Simulation summary

crystal, symmetry, system, theory, remark, lowest plasmon excitation energy (polarization-averaged or polarized along the best-conducting direction) [eV]
NiVTe₂, "P3̄m1, no. 164", "wavelength: 1550, thickness: 10", "r2SCAN+rVV10, for the best-conducting or the mean polarisation", above a zero of ε1 at 0.21 eV that is too damped to count, 18.07
Sc₅NiPb₃, "P6₃/mcm, no. 193", -, "r2SCAN, for the best-conducting or the mean polarisation", above a zero of ε1 at 0.85 eV that is too damped to count, 13.67
SrNiAs₂, "Cmcm, no. 63", -, "r2SCAN+rVV10, for the best-conducting or the mean polarisation", above a zero of ε1 at 3.03 eV that is too damped to count, 15.28
Mn2Fe3Si, I41/amd, -, "r2SCAN, for the best-conducting or the mean polarisation", above a zero of ε1 at 0.24 eV that is too damped to count, 18.75
YUB₈, "Cmmm, no. 65", -, "r2SCAN, for the best-conducting or the mean polarisation", above a zero of ε1 at 0.39 eV that is too damped to count, 18.66
Hf2CoCuGe2, P21/m, "wavelength: 633, thickness: 10", "r2SCAN, for the best-conducting or the mean polarisation", above a zero of ε1 at 0.19 eV that is too damped to count, 18.68
Nd₂Cu₂Cd, "Cmmm, no. 65", "wavelength: 633, thickness: 10", "PBEsol, for the best-conducting or the mean polarisation", above a zero of ε1 at 4.08 eV that is too damped to count, 11.95
La₂ZnBi₄, "P4̄m2, no. 115", -, "r2SCAN, for the best-conducting or the mean polarisation", above a zero of ε1 at 1.45 eV that is too damped to count, 13.08
Fe₅Al₆, "Immm, no. 71", -, "r2SCAN, for the best-conducting or the mean polarisation", above a zero of ε1 at 1.74 eV that is too damped to count, 18.16
ZrTi₂O, "Cmmm, no. 65", -, "r2SCAN, for the best-conducting or the mean polarisation", above a zero of ε1 at 0.63 eV that is too damped to count, 8.37
ScAuAl₂, "Cmcm, no. 63", -, "r2SCAN, for the best-conducting or the mean polarisation", above a zero of ε1 at 0.68 eV that is too damped to count, 14.43
AcHf₂N₃, "Immm, no. 71", -, "r2SCAN, for the best-conducting or the mean polarisation", above a zero of ε1 at 1.71 eV that is too damped to count, 13.51